First-principles data

N12 predicts that vacancy-ordered double perovskite Cs2TeI6 has an atomic volume of 47 Å³/atom.

TM gives Hg2Zn2S3Te [Cm] (remark: doubtful: the gap is so narrow that the bands may be inverted) a CBM effective mass of 0.05 m₀.